Relaxed structures from a DFT study of these cases:
- bulk polar (Pca21) ZrO2; stress-free
- bulk bcc W; stress-free
- a shorted capacitor of polar (Pca21) ZrO2 (001) between W(110) electrodes; 8 cation planes thick, bcc W strained to fit the film, abrupt single-domain model

They can include metastable forms, forms that only their symmetry keeps from distorting, and reference structures, such as a clean host or a free molecule. Many lattices were held, and may come from another functional. Learned potentials proposed many of the starting structures, and made any amorphous part.

A periodic stack of film and electrode (96 O, 55 W and 48 Zr atoms), relaxed in r2SCAN+rVV10 with its third lattice vector free:
199
Lattice="5.2694 0 0 0 15.1772 0 1.8624 -2.5963 31.7995" pbc="T T T"
Zr 5.144 15.059 0.013
O 3.366 6.05 0.645
O 0.727 6.625 0.69
O 3.454 0.983 0.755
O 0.814 1.53 0.758
O 3.404 11.114 0.818
O 0.797 11.649 0.756
O 4.01 3.584 1.107
O 1.358 4.033 1.079
O 3.968 8.623 1.162
O 1.338 9.078 1.195
O 4.051 13.688 1.197
O 1.434 14.12 1.183
Zr 2.732 4.999 2.429
Zr 2.774 -0.072 2.5
Zr 5.375 2.6 2.457
Zr 5.37 7.671 2.477
Zr 2.735 10.029 2.513
Zr 5.411 12.683 2.496
O 4.534 0.936 3.242
O 1.886 1.607 3.219
O 4.506 5.971 3.168
O 1.876 6.664 3.189
O 4.528 11.022 3.245
O 1.894 11.709 3.26
O 3.785 3.616 3.689
O 1.156 3.978 3.686
O 3.802 8.651 3.734
O 1.163 9.024 3.745
O 3.812 13.727 3.747
O 1.176 14.089 3.738
Zr 5.077 -0.094 5.037
Zr 2.435 2.611 5.012
Zr 5.057 4.969 4.997
Zr 2.423 7.662 5.028
Zr 5.067 10.029 5.047
Zr 2.439 12.733 5.046
O 3.302 0.917 5.744
O 0.674 1.611 5.746
O 3.289 5.955 5.711
O 0.645 6.671 5.708
O 3.292 11.018 5.741
O 0.658 11.736 5.746
O 4.012 3.594 6.264
O 1.372 3.988 6.266
O 3.999 8.644 6.283
O 1.368 9.035 6.285
O 4.012 13.719 6.296
O 1.376 14.107 6.292
Zr 2.758 -0.081 7.572
Zr 5.395 2.616 7.561
Zr 2.759 4.966 7.557
Zr 5.386 7.659 7.563
Zr 2.753 10.021 7.569
Zr 5.393 12.725 7.575
O 4.536 5.944 8.247
O 1.906 6.68 8.231
O 4.538 11.008 8.249
O 1.908 11.746 8.25
O 4.532 0.917 8.284
O 1.891 1.618 8.288
O 3.82 3.589 8.826
O 1.185 3.986 8.837
O 3.818 8.642 8.822
O 1.182 9.038 8.819
O 3.82 13.723 8.834
O 1.184 14.109 8.829
Zr 5.074 -0.083 10.11
Zr 2.431 2.626 10.114
Zr 5.053 4.965 10.114
Zr 2.422 7.656 10.099
Zr 5.057 10.014 10.095
Zr 2.432 12.727 10.096
O 5.891 6.697 10.74
O 0.632 11.756 10.749
O 3.297 0.918 10.828
O 0.677 1.612 10.848
O 3.256 5.921 10.762
O 3.269 10.996 10.754
O 3.995 3.579 11.389
O 1.365 3.982 11.41
O 3.986 8.634 11.354
O 1.347 9.046 11.353
O 4.003 13.719 11.371
O 1.375 14.109 11.361
Zr 2.769 -0.089 12.64
Zr 5.39 7.659 12.631
Zr 2.757 10.006 12.613
Zr 5.403 12.711 12.607
Zr 5.397 2.622 12.664
Zr 2.77 4.982 12.673
O 4.595 5.879 13.222
O 1.942 6.749 13.204
O 4.553 10.981 13.234
O 1.926 11.76 13.24
O 4.563 0.876 13.338
O 1.88 1.579 13.481
O 1.228 -1.082 13.886
O 3.854 3.55 13.949
O 3.827 8.627 13.891
O 1.193 9.077 13.896
O 3.846 13.695 13.926
O 1.207 3.984 13.988
Zr 5.079 -0.194 15.144
Zr 5.02 10.051 15.139
Zr 2.381 12.656 15.146
Zr 2.41 2.656 15.241
Zr 5.006 5.013 15.203
Zr 2.367 7.739 15.151
O 3.15 5.914 15.565
O 5.834 6.792 15.611
O 3.181 10.925 15.703
O 5.809 11.795 15.723
O 3.692 1.11 15.908
O 1.045 1.311 16.241
O 1.287 -1.179 16.458
O 3.833 3.696 16.491
O 3.914 8.633 16.458
O 1.214 9.155 16.486
O 3.847 13.771 16.475
O 1.177 3.894 16.559
Zr 5.082 2.382 17.534
Zr 2.595 -0.004 17.584
Zr 2.6 5.117 17.562
Zr 5.37 7.728 17.631
Zr 2.781 9.906 17.722
Zr 5.291 12.86 17.734
O 4.717 5.745 17.79
O 2.09 7.073 17.874
O 3.165 1.866 18.16
O 4.057 11.358 18.172
O 1.417 11.417 18.542
W 4.881 5.438 19.724
W 2.263 7.433 19.928
W 5.993 0.244 20.121
W 3.131 1.646 20.133
W 3.669 -1.065 20.224
W 4.431 8.695 20.219
W 1.559 10.021 20.234
W 4.056 11.328 20.218
W 1.348 12.76 20.243
W 5.535 2.98 20.305
W 2.649 4.391 20.306
O 5.357 6.459 21.332
W 3.526 6.506 22.327
W 5.056 -1.774 22.405
W 2.184 -0.402 22.401
W 4.576 0.94 22.416
W 1.693 2.306 22.42
W 4.07 3.656 22.409
W 6.471 5.08 22.397
W 6.068 7.997 22.431
W 3.125 9.304 22.412
W 5.535 10.693 22.437
W 2.655 12.041 22.43
W 3.593 -1.082 24.62
W 5.995 0.279 24.61
W 3.143 1.659 24.602
W 5.543 3.033 24.606
W 2.668 4.412 24.583
W 5.048 5.808 24.554
W 2.181 7.2 24.56
W 4.567 8.584 24.596
W 6.47 12.718 24.64
W 1.695 9.985 24.651
W 4.085 11.351 24.651
W 5 -1.762 26.839
W 2.164 -0.374 26.815
W 4.572 0.985 26.829
W 1.71 2.358 26.827
W 4.125 3.74 26.763
W 6.541 5.114 26.758
W 3.647 6.501 26.765
W 6.018 7.886 26.788
W 2.596 12.025 26.848
W 3.138 9.285 26.856
W 5.495 10.619 26.886
W 5.105 5.702 28.836
W 5.565 3.124 28.931
W 2.308 7.22 28.874
W 6.31 12.787 28.937
W 3.388 -1.054 29.013
W 3.226 1.816 28.981
W 2.649 4.43 29.006
W 3.974 11.405 28.999
W 5.957 0.188 29.05
W 4.745 8.416 29.06
W 1.736 9.758 29.075
O 2.515 0.512 30.378
O 5.112 1.609 30.402
O 2.472 5.945 30.533
O 5.435 11.719 30.508
O 5.043 6.823 30.57
O 2.697 10.83 30.596
Zr 6.888 2.435 31.727
Zr 4.235 5.138 31.729
Zr 4.301 -0.039 31.768
Zr 6.871 7.476 31.79
Zr 4.372 10.112 31.764
